1. amorphous SiO2 with 4.1 OH per nm², reaction O-H* + SiMe3(NC4H8) → O-SiMe2(NC4H8)* + CH4 (first ligand exchange), 1.45 nm² cell: rev-vdW-DF2//r²SCAN+rVV10 (remark: r2SCAN+rVV10 missed its lab check on barriers; a barrierless path may exist; one patch of a glass that a learned potential made; the reference surface relaxed to a lower form) activation barrier relative to the adsorbed state 1.53 eV, relative energy of the transition state (zero = separated reactants) 0.42 eV, activation energy of the reverse reaction starting from the adsorbed products 2.22 eV
2. p(2×2) asymmetric-dimer reconstruction of bare Si(100), etch step NF3(g) → F (on 1 Si) + NF2 (on 1 Si) (NF3 breaking its N-F bond), A = 1.18 nm² per surface cell: RPBE//r²SCAN+rVV10 (remark: not checked against measurements) activation barrier relative to the adsorbed state 0.11 eV, apparent activation barrier relative to the separated reactants 0.38 eV, backward reaction barrier 4.30 eV, effective barrier, defined as the largest rise from any state to a later state 0.38 eV
3. β-Si3N4(0001) with 6.0 Si-H and 6.0 NH per nm², etch step (*N)2(*NH)SiH + HF(g) + H2O(g) → (*N)2(*NH)SiF + H2(g) + H2O(g) (HF replacing H, with H2O as the proton's relay), A = 1.50 nm² per surface cell: RPBE//r²SCAN+rVV10 (remark: r2SCAN+rVV10 missed its lab check on barriers) activation barrier relative to the adsorbed state 1.75 eV, apparent activation barrier relative to the separated reactants 1.43 eV, E_a,rev (from the adsorbed products) 2.75 eV
4. Si0.5Ge0.5(100)-(2×1), with one H on each dimer atom, reaction Si-H* + GeH4 → Si-GeH3* + H2, 1.22 nm² cell: rev-vdW-DF2//r²SCAN+rVV10 (remark: r2SCAN+rVV10 missed its lab check on barriers; one random arrangement of the alloy; other bonds change too) activation energy from the adsorbed state 2.07 eV, ΔE_TS (vs. separated reactants) 1.87 eV
5. hydroxylated monoclinic HfO2(-111) surface with terminal and bridging OH densities of 2.3 and 2.3 nm⁻², respectively, reaction O-H* + Hf(MeCp)2Me(OMe) → O-Hf(MeCp)2(OMe)* + CH4 (first ligand exchange), lateral cell area of 1.31 nm²: RPBE//r²SCAN+rVV10 (remark: r2SCAN+rVV10 missed its lab check on barriers; a higher saddle may lie on the way; other bonds change too) activation barrier relative to the adsorbed state 0.50 eV, relative energy of the transition state (zero = separated reactants) 1.95 eV, activation energy of the reverse reaction starting from the adsorbed products 2.21 eV, effective energy barrier including the desorption step (largest climb from any state to any later state) 1.95 eV
6. otherwise Cl-covered Ge(001)-2×1, reaction SiHCl3(g) → SiHCl2* + Cl* (dissociative adsorption) at the two atoms of one dimer (bare Ge and bare Ge), 2.56 nm² cell: r²SCAN+rVV10 (remark: this method missed its lab check on barriers) activation barrier relative to the adsorbed state 0.69 eV, relative energy of the transition state (zero = separated reactants) 0.01 eV, backward reaction barrier 1.35 eV, energetic span of the reaction path (largest rise from any state to a later one) 0.69 eV